First-principles data

[r2SCAN] periclase (magnesium oxide), substitutional N on the O site (NO), net magnetization 1 μB (q = +4), 0 μB (q = +3) (remark: it has rearranged away from the named sites; the spin is unsure; an unsure charge correction; one charge would lose its carrier to a band; such values missed their lab check): 1D effective phonon energy ħΩ, charge +4, +4/+3 CCD = 65 meV, reorganization energy in charge state +3, from the optimized geometry of charge state +4 = 1.58 eV, Huang–Rhys factor in charge state +3, starting from the geometry of charge state +4 = 24, 1D effective phonon energy ħΩ, charge +3, +4/+3 CCD = 61 meV, 0 K emission peak width (FWHM) for capture of a CBM electron by the +4 charge state = 0.81 eV
[HISS] ZB gallium arsenide, defect pair of a Ga vacancy and substitutional C on the As site (VGa–CAs), M_tot = 1 μ_B at q = -1, M_tot = 2 μ_B at q = -2, metastable state at q = -1 (remark: may be a broken-symmetry spin state; the pair isn't bound at some charges; such values missed their lab check): 1D effective phonon energy ħΩ, charge -1, -1/-2 CCD = 12 meV, reorganization energy in charge state -2, from the optimized geometry of charge state -1 = 0.36 eV, Huang–Rhys factor in charge state -2, starting from the geometry of charge state -1 = 26, 1D effective phonon energy ħΩ, charge -2, -1/-2 CCD = 13 meV
[HSE06] HfZrO4 (Pc), Zn on Hf's site, net spin 0 μB at charge 0 and 1 μB at charge -1 (remark: one charge is never the lowest (negative U); one vibration describes it poorly; such values missed their lab check): 1D effective phonon energy ħΩ, charge 0, 0/-1 CCD = 72 meV, 1D effective phonon energy ħΩ, charge -1, 0/-1 CCD = 32 meV
[DD-r2SCAN] β-Si3N4 (P63/m), C on Si's site next to Ti on Si's site, net spin 1 μB at charge +1 and 0 μB at charge 0, in a metastable form at charge +1 (remark: such values missed their lab check): 1D effective phonon energy ħΩ, charge +1, +1/0 CCD = 57 meV, reorganization energy in charge state 0, from the optimized geometry of charge state +1 = 0.92 eV, Huang–Rhys factor in charge state 0, starting from the geometry of charge state +1 = 13, 1D effective phonon energy ħΩ, charge 0, +1/0 CCD = 65 meV, 0 K emission peak width (FWHM) for capture of a CBM electron by the +1 charge state = 0.63 eV
[r2SCAN] HfO2 (Pca21), La on Hf's site, net spin 3 μB at charge +2 and 2 μB at charge +1 (remark: the same atoms are lower as another defect; the spin is unsure; one charge would lose its carrier to a band; such values missed their lab check): 1D effective phonon energy ħΩ, charge +2, +2/+1 CCD = 22 meV, reorganization energy in charge state +1, from the optimized geometry of charge state +2 = 0.89 eV, Huang–Rhys factor in charge state +1, starting from the geometry of charge state +2 = 24, 1D effective phonon energy ħΩ, charge +1, +2/+1 CCD = 29 meV, 0 K emission peak width (FWHM) for capture of a CBM electron by the +2 charge state = 0.41 eV
[DD-r2SCAN] α-gallium nitride, defect pair of substitutional Fe on the Ga site and substitutional B on the Ga site (FeGa–BGa), net magnetization 4 μB (q = +1), 5 μB (q = 0) (remark: may be a broken-symmetry spin state; such values missed their lab check): 1D effective phonon energy ħΩ, charge +1, +1/0 CCD = 36 meV, reorganization energy in charge state 0, from the optimized geometry of charge state +1 = 1.09 eV, Huang–Rhys factor in charge state 0, starting from the geometry of charge state +1 = 18, 1D effective phonon energy ħΩ, charge 0, +1/0 CCD = 58 meV, 0 K emission peak width (FWHM) for capture of a CBM electron by the +1 charge state = 0.33 eV
[HSE06] baddeleyite (zirconium dioxide), substitutional La on the Zr site (LaZr), net magnetization 1 μB (q = 0), 0 μB (q = -1) (remark: the same atoms are lower as another defect; such values missed their lab check): 1D effective phonon energy ħΩ, charge 0, 0/-1 CCD = 32 meV, reorganization energy in charge state -1, from the optimized geometry of charge state 0 = 1.57 eV, Huang–Rhys factor in charge state -1, starting from the geometry of charge state 0 = 41, 1D effective phonon energy ħΩ, charge -1, 0/-1 CCD = 35 meV, 0 K emission peak width (FWHM) for capture of a CBM electron by the 0 charge state = 0.65 eV